Relaxed structures from a DFT study of these cases:
- a 2-atom Nb cluster on α-cristobalite SiO2(101) with 4.9 F per nm²
- a single Nb adatom on α-cristobalite SiO2(101) with 4.9 F per nm²
- a 3-atom Nb cluster on α-cristobalite SiO2(101) with 4.9 F per nm²
- a 4-atom Nb cluster on α-cristobalite SiO2(101) with 4.9 F per nm²
- a 5-atom Nb cluster on α-cristobalite SiO2(101) with 4.9 F per nm²
- a 6-atom Nb cluster on α-cristobalite SiO2(101) with 4.9 F per nm²

They can include metastable forms and reference structures, such as a clean host or a free molecule. Learned potentials proposed many of the starting structures, and made any amorphous part.

A slab (F8H8Nb6O56Si32), relaxed in rev-vdW-DF2 with the first 40 atoms held:
110
Lattice="12.8567 0 0 -2.0524 12.6918 0 0 0 26.7" pbc="T T F"
H 7.08 2.814 2
H 3.353 5.987 2
H -0.375 9.16 2
H 8.755 12.333 2
H 1.73 0.184 2.474
H 10.859 3.357 2.474
H 7.132 6.53 2.474
H 3.405 9.703 2.474
O 5.86 1.102 3.332
O 2.133 4.275 3.332
O 11.262 7.448 3.332
O 7.535 10.621 3.332
Si 6.589 2.542 3.355
Si 2.862 5.715 3.355
Si -0.866 8.888 3.355
Si 8.264 12.061 3.355
Si 2.254 0.294 3.843
O 9.267 0.518 3.774
Si 11.383 3.467 3.843
O 5.539 3.691 3.774
Si 7.656 6.64 3.843
O 1.812 6.864 3.774
Si 3.929 9.813 3.843
O 10.941 10.037 3.774
O 0 2.816 3.898
O 9.129 5.989 3.898
O 5.402 9.162 3.898
O 1.675 12.335 3.898
Si 5.232 0.017 4.345
O 2.383 1.84 4.29
Si 1.505 3.19 4.345
O 11.512 5.013 4.29
Si 10.634 6.363 4.345
O 7.785 8.186 4.29
Si 6.907 9.536 4.345
O 4.058 11.359 4.29
O 7.806 2.578 4.414
O 4.078 5.75 4.414
O 0.351 8.923 4.414
O 9.48 12.096 4.414
Si 9.101 1.71 4.87
O 10.414 2.673 4.889
Si 5.379 4.888 4.86
O 6.688 5.85 4.893
Si 1.651 8.061 4.866
O 2.962 9.019 4.894
Si 10.776 11.236 4.858
O -0.767 12.19 4.894
O 5.251 0.639 5.843
O 1.547 3.822 5.85
O 10.686 7.015 5.838
O 6.955 10.173 5.847
O 10.525 10.638 6.347
O 8.877 1.105 6.355
O 5.174 4.293 6.357
O 1.456 7.445 6.359
O 0.268 2.082 7.34
Si 0.988 3.535 7.346
O 9.348 5.286 7.284
Si 10.108 6.715 7.32
Si 6.34 9.992 7.34
Si 4.757 0.396 7.373
O 5.581 8.54 7.352
O 1.904 11.667 7.438
O 3.684 1.585 7.729
O 9.035 7.867 7.732
O 5.376 11.196 7.748
Si 9.508 1.266 7.849
Si 5.809 4.477 7.844
O -0.093 4.68 7.751
O -0.194 10.093 7.807
Si -1.659 10.777 7.82
O 10.993 0.574 7.865
O 7.27 3.778 7.938
Si 2.044 7.612 7.869
O 3.53 6.953 7.983
O 9.745 2.853 8.192
O 5.984 6.054 8.219
Si 12.49 0.964 8.324
Si 8.801 4.154 8.307
Si 5.052 7.373 8.33
O 2.173 9.162 8.307
O -1.498 12.325 8.282
O 5.965 0.503 8.423
O 2.185 3.604 8.448
O 11.298 6.752 8.425
Si 1.281 10.51 8.37
O 7.564 9.933 8.453
Si 3.525 2.767 8.816
Si -0.252 5.88 8.832
Si 8.901 9.078 8.788
O 4.806 3.758 8.897
O 1.062 6.819 8.888
O 10.222 9.997 8.868
O 8.567 0.603 8.965
Si 5.03 12.139 9.127
F 3.679 10.929 9.664
F 12.487 1.53 9.812
F 8.875 4.729 9.789
F 5.165 7.909 9.84
F 1.061 10.995 9.871
F 3.378 2.151 10.28
F -0.474 5.284 10.282
F 8.636 8.511 10.263
Nb 6.536 10.323 11.093
Nb 8.411 0.039 11.198
Nb 6.184 0.798 11.762
Nb 4.273 11.047 11.816
Nb 6.505 10.924 13.587
Nb 5.185 12.685 13.961
